{"formula": "Pd₄Cu₃Sb₂", "sg": "#12", "xc": "r²SCAN", "V_zz at the Sb nucleus [×10²¹ V/m²]": -5.30, "asymmetry parameter η of the Sb EFG tensor": 0.44, "unsigned quadrupole coupling constant (QCC) of Sb [MHz]": 69.5, "highest pure quadrupole resonance frequency of antimony [MHz]": 20.1}
{"formula": "Rb2SnSb2Se6", "sg": "P-3", "xc": "r2SCAN+rVV10", "calculated direct band gap with SOC [eV]": 1.28}